Computed values

PBEsol gives the (100) barium dihydride surface in #62 (13.3 Å thick film) a surface formation energy of 0.44 J m⁻².
rev-vdW-DF2 gives the (0001) α-gallia surface (6.7 Å thick film) (remark: doubtful: it includes the strain energy of another functional's geometry) a surface formation energy of 1.23 J m⁻².
MACE-MPA-0 (machine-learned potential) predicts that the (010) face of AgTlTe (silver thallium telluride) in #62 (4.9 Å thick film) has a surface formation energy of 0.14 J m⁻².
PBE predicts that the (001) face of CaZnF4 (calcium zinc fluoride) in #88 (8.4 Å thick film) has a surface formation energy of 0.40 J m⁻².
SevenNet-0 (machine-learned potential) gives the (010) ordered Hf0.5Ti0.5Si surface in #11 (5.6 Å thick film) a surface formation energy of 1.86 J m⁻².
LDA predicts that the (110) face of Co-Ni-In compound CoNiIn2 in #123 (4.3 Å thick film) has a surface formation energy of 1.33 J m⁻².
EAM (force field) gives the (010) face of Ta-W-Mo compound TaW2Mo3 in #35 (6.7 Å thick film) a surface formation energy of 2.27 J m⁻².
PBE predicts that the (010) surface of W4Mo in Fmmm (4.5 Å film) (remark: doubtful: it includes the strain energy of another functional's geometry) has a surface formation energy of 3.05 J m⁻².
PET-OMat-S (machine-learned potential) gives the (11-20) face of ZrNbN2 (zirconium niobium nitride) in #187 (4.6 Å thick film) a surface formation energy of 2.09 J m⁻².
PBEsol gives the (11-20) ordered Al0.5Ga0.5As surface in #156 (12.0 Å thick film) a surface formation energy of 0.68 J m⁻².
r²SCAN gives the (001) face of Ni-Sn-Bi compound Ni3Sn2Bi2 in #12 (15.7 Å thick film) a surface formation energy of 0.66 J m⁻².
MACE-MPA-0 (machine-learned potential) predicts that the (10-10) face of InGaAlAs3 (indium gallium aluminum arsenide) in #186 (3.5 Å thick film) has a surface formation energy of 0.45 J m⁻².
PBE gives the (100) surface of Zn5S2Se2Te in Imm2 (6.0 Å film) (remark: doubtful: it includes the strain energy of another functional's geometry) a surface formation energy of 0.44 J m⁻².
PBE gives the (100) surface of B19 MoIr in Pmma (6.7 Å film) a surface formation energy of 2.60 J m⁻².
PET-OMat-S (machine-learned potential) gives the (010) surface of W3Ge2Si4 in Fmm2 (20.6 Å film) a surface formation energy of 1.60 J m⁻².
RPBE predicts that the (0001) hcp cadmium metal surface in #194 (7.9 Å thick film) has a surface formation energy of 0.12 J m⁻². Measurements on Cd (phase not stated) find a mean surface energy of 0.67 J/m² (573 K).
MACE-MPA-0 (machine-learned potential) gives the (11-20) InAlBAs3 surface in #156 (7.9 Å thick film) a surface formation energy of 0.21 J m⁻².
CHGNet 0.3.0 (machine-learned potential) gives the (001) elemental silver surface (4.1 Å thick film) a surface formation energy of 0.58 J m⁻². Measurements on Ag (Fm-3m) find a mean surface energy of 1.12 J/m² (polycrystal).
CHGNet 0.3.0 (machine-learned potential) gives the (010) face of K2NaAlAs2 (potassium sodium aluminum arsenide) in #72 (15.1 Å thick film) a surface formation energy of -0.02 J m⁻².
SevenNet-l3i5 (machine-learned potential) gives the (001) surface of HfZr2CN2 in Immm (4.9 Å film) a surface formation energy of 1.99 J m⁻².
PBEsol gives the (110) face of Li4BaN2 (lithium barium nitride) in #141 (5.4 Å thick film) a surface formation energy of 0.99 J m⁻².
WC gives the (11-20) face of MgCd2Te3 (magnesium cadmium telluride) in #156 (9.3 Å thick film) (remark: doubtful: it includes the strain energy of another functional's geometry) a surface formation energy of 0.29 J m⁻².
PBEsol predicts that the (110) surface of β-Zn2V2O7 in C2/m (10.1 Å film) has a surface formation energy of 0.44 J m⁻².
BLYP gives the (0001) face of geikielite (magnesium metatitanate) in #148 (13.9 Å thick film) (remark: doubtful: it includes the strain energy of another functional's geometry) a surface formation energy of 0.98 J m⁻².